Calculated properties

Calculations on the (100) face of orthorhombic ZrNbSb (No. 62) (7.3 Å thick) with PBEsol yield a surface energy per unit area of 2.29 J/m².